DFT results

We ran PBEsol ΔSCF on r²SCAN+rVV10 geometries on a surface Ni atom (bonded to 6 Al and 4 Ni, and to F of the adsorbate; 0.2 Å below the adsorbate-free surface's top heavy atom; one of 2 alike) beside reacted SF4 (split into S (on Al and Ni), 2 × F (on Al and Ni) and 2 × F (on Al)) on bare NiAl(110) surface (coverage 1.08 × 10¹⁴ cm⁻²) (remark: its lab check passed, but had no case like this; other products may be lower) and found that its binding energy of the Ni 2p3/2 photoemission line (zero at the Fermi level, calibrated using one measured line) is 852.30 eV and its ΔEB(Ni 2p3/2) relative to the substrate line is -0.58 eV.
We ran ωB97M(2) with measured sublimation enthalpies on the reaction Rh(MeCp)(chd)(g) + 1/4 CH3CH2OH(g) → Rh(s) + C6H6(g) + 1/4 CH2CO(g) + 3 C2H2(g) + 2 H2(g) (chd: 1,3-cyclohexadiene) (remark: the same calculation in ωB97M-V missed its lab check) and found that its ΔrH(298 K) is 6.86 eV.
We ran rev-vdW-DF2 on the reaction SiH(CH3)3* → Si(CH3)3* + H* on Mo(110) (remark: this method missed its lab check; the path may rise further; it probably has a faster way to split; only an estimate, as no saddle converged) and found that its energy barrier for the surface reaction from the adsorbed initial state is 0.17 eV and its transition-state energy relative to the gas-phase reactant is -0.25 eV.
When a Zn atom (bonded to 4 O; 3.79 Å from the defect) at interstitial H (charge -1; as H on metal; nearest metals Zn at 1.7 Å, In at 1.9 Å, Zn at 2.5 Å, Zn at 3.2 Å and In at 3.3 Å) in amorphous In-Zn-O with In:Zn = 1:1 is calculated with LAK on r²SCAN geometries (remark: such values missed their lab check; a learned potential made the glass; usually not the lowest form at this charge), the ⁶⁷Zn NQCC (C_Q) is -21.9 MHz.
When the conversion of Al(CH3CH(CH2)CH3)2 and Ta(CH3)3Cl2 into Al(CH3CH(CH2)CH3)2Cl and Ta(CH3)3Cl (all adsorbed) on the aluminum-terminated (110) face of Al3Ta is calculated with harmonic transition-state theory on r²SCAN+rVV10//rev-vdW-DF2 (remark: the same calculation in rev-vdW-DF2 missed its lab check on barriers; a pose with a barely broken bond is lower; further bonds break past the saddle), the log10 of the site-normalized backward rate constant in s⁻¹ at unit coverages, 300 °C is -3.5.
When the reaction O-[C4H12NSi]* + Ti(NMe2)4 → O-Ti(NMe2)3* + [C4H12NSi]NMe2* (Ti(NMe2)4 = tetrakis(dimethylamido)titanium) at a full inhibitor layer of bis(dimethylamino)dimethylsilane (bound by SiMe2(NMe2)2 + H* → SiC4H12N* + C2H7N; 2.0 per nm²), less one molecule per cell, on amorphous TiO2 with 4.1 OH/nm² (1.46 nm² supercell, gas pressure 10 Pa) is calculated with transition-state theory on r²SCAN+rVV10 (remark: not checked against measurements; from a constrained structure, not a true saddle; one patch of a glass that a learned potential made; the true top may be higher; with estimated vibrations), the log10(ν / s⁻¹) of the reaction out of the adsorbed state at 250 °C is 13.1 and the log10 of the first-order rate constant for reaction of the adsorbed species, in s⁻¹, at 250 °C is -5.8.
We ran PBEsol ΔSCF on HSE06 geometries on an N atom (bonded to 3 Si at 1.75 to 1.81 Å; 1.2 Å into the amorphous Si3N4 from the interface) in a stack of Si3N4 on Si(111) (remark: atoms' shifts narrowly missed their lab check; one small model of the interface) and found that its N 1s core-electron binding energy shift (ΔCEBE), with the a-Si3N4 interior average set to zero is -0.33 eV, its initial-state shift ΔEB of the N 1s level relative to its mean in the interior of the amorphous Si3N4 is 0.22 eV and its N 1s binding-energy shift due to final-state effects (reference: average line inside the amorphous Si3N4 film) is -0.55 eV.
When anatase TiO2:Zn,Sb (1 Zn and 2 Sb at Ti sites, 8-formula-unit cell) (most stable arrangement identified, P2 cell fully relaxed at 0 GPa, ideal anatase axis convention with a ≤ b) is calculated with PBEsol on r²SCAN+rVV10 geometries (remark: not checked against measurements), the average Born effective charge of Ti along the a axis is 5.72 e, the average Born effective charge of Ti along the b axis is 5.72 e, the average Born effective charge of Ti along the c axis is 5.15 e, the average Born effective charge of Sb along the a axis is 5.75 e, the average Born effective charge of Sb along the b axis is 5.75 e and the average Born effective charge of Sb along the c axis is 4.95 e.
We ran transition-state theory on HSE06-D3(BJ)//r²SCAN+rVV10 on the reaction GeH4 → GeH3* + H* (with the H going to the surface's O) on amorphous HfO2 with 6.7 OH/nm² (1.19 nm² supercell, gas pressure 10 Pa) (remark: r2SCAN+rVV10 missed its lab check on sticking probabilities; one patch of a glass that a learned potential made; other bonds change too; with estimated vibrations) and found that its log10 of the first-order rate constant for reaction of the adsorbed species, in s⁻¹, at 250 °C is 1.8.
We ran PBEsol ΔSCF on r²SCAN+rVV10 geometries on a Si atom (in Cl3H2HfO3Si; bonded to 3 O, and to O of the surface) of the adsorbed product of the step Si-O-H* + HfCl4 → Si-O-HfCl3* + HCl (earlier: SiCl4 binds at O-H and loses Cl as HCl, then H2O replaces the grafted group's Cl with OH, releasing HCl (three times)) on SiO2(101) (α-cristobalite, single SiOH: 4.9 nm⁻²) (coverage 0.61 × 10¹⁴ cm⁻²) (remark: its lab check passed, but had no case like this; the product may have lower forms) and found that its Si 2p3/2 XPS binding energy referred to the vacuum level of the surface before adsorption and calibrated to a single measured peak is 108.04 eV and its ΔEB(Si 2p3/2) relative to the substrate line is -0.36 eV.
When Ge on Nb's site in B-Nb2O5 in C2/c (with the pure elements as reservoirs) is calculated with r²SCAN with HSE06 band edges (remark: not checked against measurements), the formation energy for EF in the middle of the band gap is 5.61 eV and the favored charge state for the Fermi level at the gap center is -1 e.
We ran DFT (r2SCAN) on Au in Fm-3m (in shear on (001) along [110], other stresses relaxed) (remark: past the first instability in r2SCAN) and found that its E_strain at shear strain γ = 10.5% is 11.5 meV atom⁻¹, its E_strain at shear strain γ = 12.2% is 14.7 meV atom⁻¹, its E_strain at shear strain γ = 14% is 17.9 meV atom⁻¹, its E_strain at shear strain γ = 15.8% is 21.1 meV atom⁻¹ and its E_strain at shear strain γ = 17.5% is 24.2 meV atom⁻¹.
When SrTiO3 crystallized in a perovskite lattice ((110) film at +3% biaxial strain, space group Cc, pseudocubic axes a ≤ b) is calculated with DFT-LDA (remark: not checked against measurements), the cell parameter a is 3.878 Å, the unit cell parameter b is 3.878 Å, the c is 3.969 Å, the V/f.u. is 59.61 Å^3, the average bond angle at the anions bridging octahedra is 169.1 ° and the maximum absolute deviation of the lattice angles α, β, γ from 90° is 2.7 °.
We ran HSE06 on r²SCAN geometries on an O atom (bonded to 4 In; 3.02 Å from the defect) at an O vacancy holding two H (charge +2; as one H on metal and a hydroxyl; the missing O was bonded to 2 In, 1 Ga and 1 Zn; nearest metals Ga at 1.7 Å, Zn at 2.0 Å, In at 2.6 Å, In at 2.9 Å and Ga at 3.1 Å) in InGaZnO4 in a low-density amorphous state at 5.53 g/cm³ (remark: such values missed their lab check; a learned potential made the glass) and found that its ¹⁷O C_Q is 3.11 MHz.
We ran detailed balance with unit sticking on rev-vdW-DF2 on RhCl(CO)2 on the mixed aluminum/rhodium-terminated RhAl (110) surface (remark: this method missed its lab check on binding energies; some starts fell apart, so it may be short-lived) and found that its log10 k_des(200 °C) in s⁻¹ is -16.7, its log10 k_des(300 °C) in s⁻¹ is -10.6 and its log10 k_des(400 °C) in s⁻¹ is -6.4.
We ran r²SCAN+rVV10 on a T-phase (P42/nmc) ZrO2 (100) film with 8 layers of metal ions and vacuum on both sides (indexed with a = 3.6 Å, b = 3.6 Å, c = 5.2 Å, clean slab biaxially strained by -3%) (remark: not checked against measurements; the film left that phase as it relaxed, and what it became depends on the search; the k-mesh can miss a band edge) and found that its IP (average of both sides) is 6.38 eV, its electron affinity averaged over both surfaces is 2.79 eV and its calculated energy band gap (counting any surface states) is 3.58 eV.
When wurtzite AlN with 33.3% In on the cation sublattice (0 GPa, Al32In16N48 quasirandom supercell, single configuration, one polar domain) is calculated with hybrid DFT (HSE06) (remark: not checked against measurements), the piezoelectric coefficient e33 is 1.28 C/m2, the piezoelectric coefficient e31 is -0.58 C/m2, the piezoelectric coefficient e15 is -0.38 C/m2 and the effective e31 of a clamped film is -0.98 C/m2.
We ran ωB97X-D3(BJ) on gaseous InMe(AsH3) (name: (arsine)(methyl)indium) and found that its In Hirshfeld charge is 0.19 e, its total Hirshfeld charge of the methyl group is -0.30 e and its Hirshfeld charge on the arsine ligand is 0.11 e.
When fluorine incorporated in place of oxygen in an amorphous oxide of In, Ga and Zn in the atomic ratio 1:3:2 (original O-site coordination: 1 Ga + 3 Zn at 1.82, 1.99, 2.00 and 2.02 Å, respectively) is calculated with DFT (r2SCAN) (remark: a learned potential made the glass; not checked against measurements; one site in one model), the (+1/-1) charge transition level below the CBM is -0.57 eV.
We ran r²SCAN-D4//ωB97X-D3(BJ) on the gas-phase ion-pair formation e⁻ + AsN → As⁻ + N⁺ + e⁻ (parent molecule: arsenic mononitride) (remark: not checked against measurements) and found that its minimum energy thermochemically required for the reaction at 0 K is 18.56 eV.
When Co on Ni's site in NiSi in Pnma (rich limits set by the pure elements or spontaneous vacancies, ignoring other compounds) is calculated with PBEsol on r²SCAN geometries (remark: not checked against measurements), the dissolution energy of Co from bulk Co (Ni-rich) is -0.21 eV and the dissolution energy of Co from bulk Co (Si-rich) is -1.40 eV.
We ran a mean-field microkinetic model on RPBE//rev-vdW-DF2 (worse than guessing on published processes) on thermally driven atomic layer deposition of TiAl on (110)-oriented, aluminum-terminated gamma TiAl via successive TiF4, Al(CH3)3 and H2 exposures (doses: 10 Pa for 2 s then 100 Pa for 10 s then 100 Pa for 10 s, with 5 s purges) (remark: this model missed its lab check; saturation is unsure, as dense layers rebuild the surface; no growth of TiAl, with solid TiC favoured; that may be false, as this functional puts deposition too far uphill; the co-reactant alone keeps depositing its own metal; not yet steady) and found that its net growth per cycle (GPC) of Al at 300 °C is 0.24 atoms/nm² and its net growth per cycle (GPC) of Ti at 300 °C is 0.039 atoms/nm².
We ran LAK on r²SCAN geometries on an O atom (bonded to 3 In and 1 Zn; 3.37 Å from the defect) at interstitial H (charge -1; as H on metal; nearest metals In at 1.7 Å, Zn at 2.3 Å, Ga at 3.0 Å, In at 3.4 Å and In at 3.4 Å) in amorphous In-Ga-Zn-O (In:Ga:Zn = 2:1:1) (remark: such values missed their lab check; a learned potential made the glass; usually not the lowest form at this charge) and found that its ¹⁷O C_Q is 3.03 MHz.
When a Ga atom (bonded to 4 O; 3.24 Å from the defect) at an O vacancy (charge +2; the missing O was bonded to 2 Ga and 1 Zn; nearest metals Zn at 2.2 Å, Ga at 2.3 Å, Ga at 2.3 Å, Ga at 3.0 Å and Ga at 3.2 Å) in amorphous In-Ga-Zn-O (In:Ga:Zn = 1:2:1) is calculated with DFT (r2SCAN) (remark: such values missed their lab check; a learned potential made the glass), the ⁷¹Ga quadrupolar coupling constant C_Q is 8.9 MHz and the η (EFG) is 0.50.
When an In atom (neighbours O at 2.09, 2.13, 2.20, 2.23, 2.25 and 2.38 Å; nearest metal Zn at 2.89 Å; 3.42 Å from the defect) at an O vacancy (charge +1; the missing O was bonded to 2 In and 2 Zn; nearest metals Zn at 2.0 Å, In at 2.1 Å, In at 2.4 Å, Zn at 2.8 Å and In at 3.4 Å) in amorphous In-Ga-Zn oxide (In:Ga:Zn = 2:1:3) is calculated with DFT (r2SCAN) (remark: not checked against measurements; a learned potential made the glass; it may ionize in a larger cell; this method's Ga and In couplings were 30 to 70% too small in two measured radicals; the isotropic part lacks core polarization; this form is never the stable one in HSE06), the a_iso(¹¹⁵In) is 115 MHz, the ¹¹⁵In hyperfine coupling tensor principal component (smallest in magnitude) is 113 MHz, the ¹¹⁵In hyperfine coupling tensor principal component (intermediate in magnitude) is 114 MHz and the principal value of A(¹¹⁵In) with the largest magnitude is 118 MHz.
When one NH3 molecule in a-SiOCN (11 at.% H, Si40O40N18C10H14 supercell) (lowest-energy interstitial site of one cell, centre 2.33 Å from the nearest pristine host atom, shortest contact with the host N···Si 2.01 Å, static configuration) is calculated with r²SCAN+rVV10 (remark: the glass is a bond-switching model), the molecular Bader charge is 0.06 e, the greatest distance between bonded atoms of the molecule is 1.025 Å, the maximum host-atom displacement is 0.26 Å and the glass strain energy is 1.06 eV.
We ran HSE06//r²SCAN+rVV10 on the removal of one surface atom as SCl2(g) on Cl-substituted monolayer MoS2 with 8.6 S atoms per nm² replaced (cell area 1.40 nm²) (remark: not checked against measurements; a rebuilt layer, which a real surface needn't reach; an upper bound) and found that its lowest removal energy found among the sites, with any ligands supplied by the surface is 7.26 eV.
We ran rev-vdW-DF2 on the reaction 3 TiSi(s) + SiCl4(g) → 2 TiSi2(s) + TiCl4(g) (remark: this method missed its lab check, putting depositions too far uphill) and found that its reaction energy (electronic) is -0.53 eV, its free energy of reaction, ΔGr, at 200 °C and a partial pressure of 1 bar for each gas is -0.69 eV, its free energy of reaction, ΔGr, at 300 °C and a partial pressure of 1 bar for each gas is -0.72 eV and its free energy of reaction, ΔGr, at 400 °C and a partial pressure of 1 bar for each gas is -0.76 eV.
We ran r²SCAN-D4//PBE0-D3(BJ) on the gas-phase reaction SiCl3(NMe2) → SiCl3 + NMe2 (remark: not checked against measurements) and found that its bond-breaking enthalpy at 298 K is 367.9 kJ mol⁻¹.
We ran r²SCAN+rVV10 with PBEsol's Born charges and ε∞ on Ruddlesden-Popper Sr3Ti2O7 with 2 Ti replaced by Hf per 2 formula units (lowest arrangement found, stress-free, space group Cc, the ideal Ruddlesden-Popper cell's axes a ≤ b, single domain at 0 K and fixed strain) (remark: this method missed its lab check; the cell is polar, so this may be a frozen ferroelectric's response) and found that its average total (electronic + ionic) dielectric constant is 58.3, its total (electronic + ionic) dielectric constant along a is 77.7, its static dielectric constant along b is 77.7 and its static permittivity εc is 19.6.
When nitrogen incorporated in place of oxygen in an amorphous oxide of In, Ga and Zn in the atomic ratio 2:1:2 (on a threefold O site with Ga (1.78, 1.91 Å) and In (2.15 Å) neighbors in the defect-free host, Fermi energy at the conduction band edge, with respect to ½N2 and ½O2) is calculated with HISS (remark: a learned potential made the glass; not checked against measurements, and a related check on crystals missed; one site in one model), the defect formation energy, q = +1 is 5.99 eV and the defect formation energy, q = -1 is 4.43 eV.
We ran RPBE on La2O3 in P-3m1 (A-type structure, in shear on (0001) along [-12-10], other stresses relaxed) (remark: the indices depend on the axes' setting, which may be turned 180° about c from the usual one) and found that its τ_true(γ = 21%) is 3.21 GPa, its τ_true(γ = 24.5%) is 3.46 GPa, its τ_true(γ = 28%) is 3.70 GPa, its τ_true(γ = 31.5%) is 3.93 GPa, its τ_true(γ = 35%) is 4.08 GPa and its τ_true(γ = 38.5%) is 4.15 GPa.